DFT results

When AgNb [P4/mmm] (-3% biaxial strain parallel to (001)) is calculated with PBE, the computed band gap is 0.00 eV.